{"compound": "GeN4Si2", "space_group": "P2_1/m, no. 11", "system": "(010) facet, slab thickness = 6.0 Å", "method": "HSE06@PBE", "ionization energy [eV]": 7.03}
{"compound": "Cu2LaSi2", "space_group": "I4/mmm, no. 139", "system": "(100) facet, slab thickness = 4.1 Å", "method": "DFT-PBE", "density of states within about 0.2 eV of the Fermi energy [states/eV per atom]": 0.399}
{"compound": "L12 Pd3Sn", "system": "neutral Sn vacancy, supercell of 32 atoms", "method": "DFT-PBE", "avg. 1NN radial relaxation around the defect (+ outward, − inward) [Å]": -0.012, "maximum host-atom displacement [Å]": 0.012}
{"compound": "ordered Hf0.5Zr0.5O2", "space_group": "I4_1/a, no. 88", "system": "neutral Li interstitial, pure-element reservoirs, 24-atom supercell", "method": "PET-OMat-S (machine-learned potential)", "defect formation enthalpy ΔHf [eV]": 1.26}